r2SCAN+rVV10 predicts that an N atom (in C12H33HfN4; bonded to 2 C and Hf; one of 3 alike) of reacted Hf(NEtMe)4 (turned into C12H33HfN4 (with H from the slab, on O)) on amorphous HfO2 with 6.7 OH per nm² (coverage 0.42 per nm²) (remark: one small patch, and a learned potential made the glass; other products may be lower) has a shortest N–C bond length of 1.44 Å, a d_max(N–C) of 1.46 Å, an internuclear distance of the nitrogen-hafnium bond of 2.08 Å and a perpendicular height above the outermost heavy atom of the adsorbate-free substrate of 2.0 Å.
r2SCAN+rVV10 predicts that an N atom (in a molecule with no bond to the surface; bonded to 2 C and Zr; accepting an H bond from O; one of 3 alike) of intact adsorbed ZrCp(NMe2)3 on hydroxylated (0001) surface of α-Al2O3 with a bridging OH density of 15.3 nm⁻² (at a coverage of 0.73/nm²) has a shortest N–C bond length of 1.45 Å, a d_max(N–C) of 1.46 Å, an internuclear distance of the nitrogen-zirconium bond of 2.08 Å, a d(H···A) of the H-bond accepted from O of 2.27 Å and a perpendicular height above the outermost heavy atom of the adsorbate-free substrate of 3.1 Å.
r2SCAN+rVV10 predicts that an N atom (in C6H16HfN2; bonded to 2 C and Hf, and to Zr of the surface) of the adsorbed product of the step O-H* + O-Hf(NEtMe)3* → (O)2Hf(NEtMe)2* + HNEtMe (earlier: Hf(NEtMe)4 binds at O-H and loses NEtMe as HNEtMe) on hydroxylated monoclinic ZrO2(-111) surface (4.5 bridging OH/nm²) (at a coverage of 0.75/nm²) (remark: the product may have lower forms) has a shortest N–C bond length of 1.47 Å, a d_max(N–C) of 1.48 Å, an internuclear distance of the nitrogen-hafnium bond of 2.21 Å, a nitrogen–zirconium bond distance to the surface of 2.42 Å and a perpendicular height above the outermost heavy atom of the adsorbate-free substrate of 1.1 Å.
r2SCAN+rVV10 predicts that an N atom (in C6H18N3Zr; bonded to 2 C and Zr; one of 2 alike) of the adsorbed product of the step N-Zr(NEtMe)3* + NH3 → N-Zr(NH2)(NEtMe)2* + HNEtMe (earlier: Zr(NEtMe)4 binds at N-H and loses NEtMe as HNEtMe) on NH2- and NH-covered beta-phase Si3N4(0001) (6.0 and 6.0 per nm², respectively) (at a coverage of 0.67/nm²) (remark: the product may have lower forms) has a shortest N–C bond length of 1.44 Å, a d_max(N–C) of 1.45 Å, an internuclear distance of the nitrogen-zirconium bond of 2.07 Å and a perpendicular height above the outermost heavy atom of the adsorbate-free substrate of 3.0 Å.